1. V_O in a-InGaZnO₄ (cooling rate 3 K/ps), 168-atom supercell, sample 8, EF at the CBM, referenced to ½O₂: HISS (remark: a learned potential made the glass; not checked against measurements; corrected for the glass's own relaxation) combined formation (lowest) and long-range migration energy, E_f + Eb, in the +2 charge state 4.87 eV